DFT results

| Compound | System | Method | Remark | Result |
|---|---|---|---|---|
| low-density amorphous InGaZnO4 (5.53 g/cm³) | Ga atom (bonded to 4 O; 2.71 Å from the defect) at an O vacancy holding two H (charge +2; as one H on metal and a hydroxyl; the missing O was bonded to 1 In, 1 Ga and 1 Zn; nearest metals Zn at 1.9 Å, In at 2.1 Å, Ga at 2.7 Å, Zn at 3.4 Å and Zn at 3.4 Å) | LAK on r²SCAN geometries | such values missed their lab check; a learned potential made the glass | quadrupole interaction constant C_Q of the ⁷¹Ga nucleus 21.3 MHz |
| amorphous Si3N4 with 4.3 NH2 and 4.3 NH per nm² | MoCl5 adsorbed on a full inhibitor layer of benzenethiol (bound by PhSH + NH2* → C6H5S* + NH3; 3.4 per nm²), less one molecule per cell,, 1.16 nm² cell, gas at 10 Pa | transition-state theory on optB88-vdW//r²SCAN+rVV10 | not checked against measurements; one patch of a glass that a learned potential made; the slab has a lower form; with estimated vibrations | log10(equilibrium coverage) of the molecularly adsorbed species at 400 °C, as a fraction of sites and with reactions neglected -4.9 |